First-principles data

| compound | symmetry | system | theory | remark | result |
|---|---|---|---|---|---|
| InGaZnO4 | R3m | cleavage on the (0001) plane, cation-ordered R3m structure, cut between atomic planes 1.96 Å apart, with O outermost on one side and Ga and O on the other | PBEsol on rescaled r2SCAN geometries | not checked against measurements; a lower structure may be missing; may depend on the slab's thickness | relaxed work of separation (both faces together, in the 1×1 cell) 2.96 J/m² |
| an N dangling bond (backed by two Al and one Ga) with added F near the interface of SiO2 on the polar faces of Al0.25Ga0.75N | - | 1.0 Å into the Al0.25Ga0.75N from interface 2, the N face, (000-1), of Al0.25Ga0.75N against SiO2 | HSE06 | one site in one model | net spin moment (charge state 0) 0.00 μB; length of the F atom's shortest bond, to N (charge state 0) 1.443 Å; intrinsic atomic orbital (IAO) charge of the F atom (charge state 0) -0.19 e |
| Si3N4 on polar-face GaN | - | N atom (bonded to 4 Si at 1.85 to 2.07 Å; 3.2 Å from the defect's centre; 5.5 Å into the amorphous Si3N4 from the interface at the N face (000-1) of GaN) at an N vacancy (charge +3; 3.7 Å into the amorphous Si3N4 from the interface at the Ga face (0001) of GaN) in a stack | r2SCAN ΔSCF on HSE06 geometries | atoms' shifts narrowly missed their lab check; one small model of the interface; includes a wider rearrangement of the stack; a bond of the stack has broken; a lower structure may be missing; includes this model's interface dipole | core-level N 1s binding-energy shift (relative to the mean line inside the GaN without the defect) 2.33 eV |
| o-HfO2 | Pca21, #29 | Mg_Hf-N_O complex, charge +2, spin 1/2, on the O site with 3 Hf at a mean 2.10 Å, about C1 symmetry, nucleus: Hf with 7 O at 2.08 to 2.28 Å, 3.02 Å from the atom with the most spin | r2SCAN on HSE06 geometries | the electron may be partly the host's own; the isotropic part lacks core polarization | isotropic ¹⁷⁷Hf hyperfine coupling a 34.6 MHz; axial ¹⁷⁷Hf hyperfine coupling b (A∥ = a + 2b) 3.16 MHz |